First-principles data

According to r2SCAN+rVV10, perovskite SrTiO3 with 6 Ba for Sr and 6 Hf for Ti in 8 formula units (one quasi-random cell, stress-free, space group Cm) (remark: not checked against measurements) has a mean distance between titanium and its coordinating neighbours of 1.954 Å, a smallest nearest-neighbor distance around Ti of 1.822 Å, an effective coordination number (ECN) of titanium of 5.1, a max. Ti displacement from ideal site of 0.17 Å and a max. O displacement from ideal site of 0.30 Å.

According to r2SCAN+rVV10, rutile TiO2 with 2 Mg for Ti and 4 Sb for Ti in 12 formula units (lowest arrangement found, stress-free, space group Pmmn) (remark: not checked against measurements) has a mean distance between titanium and its coordinating neighbours of 1.945 Å, a smallest nearest-neighbor distance around Ti of 1.860 Å, an effective coordination number (ECN) of titanium of 5.6, a max. Ti displacement from ideal site of 0.17 Å, a mean distance between antimony and its coordinating neighbours of 1.984 Å and a smallest nearest-neighbor distance around Sb of 1.953 Å.

According to r2SCAN+rVV10, anatase TiO2 with 1 Y for Ti and 1 Sb for Ti in 16 formula units (lowest arrangement found, stress-free, space group C2) (remark: not checked against measurements) has a mean distance between titanium and its coordinating neighbours of 1.947 Å, a smallest nearest-neighbor distance around Ti of 1.842 Å, an effective coordination number (ECN) of titanium of 5.8, a max. Ti displacement from ideal site of 0.14 Å, a mean distance between antimony and its coordinating neighbours of 1.980 Å and a smallest nearest-neighbor distance around Sb of 1.974 Å.

According to r2SCAN+rVV10, anatase-phase TiO2 in which 1 La and 1 Sb replace Ti atoms in a cell of 16 formula units (most favorable arrangement found, P1 symmetry, no external stress) (remark: not checked against measurements) has a mean distance between titanium and its coordinating neighbours of 1.940 Å, an effective coordination number (ECN) of titanium of 5.7, a mean distance between antimony and its coordinating neighbours of 1.989 Å, an effective coordination number (ECN) of antimony of 6, a mean distance between lanthanum and its coordinating neighbours of 2.308 Å and an effective coordination number (ECN) of lanthanum of 5.8.